First-principles data

Calculations on H-terminated 4H-SiC(0001) (one H per top Si) with 3.1 H per nm² replaced by Br (surface area of 0.98 nm² per cell) with r2SCAN+rVV10 (remark: on the hexagonally stacked one of this polytype's two terraces; this method missed its lab check on level shifts) yield a vacuum potential energy step change from the unmodified surface, relative to the deep-slab potential of 0.36 eV.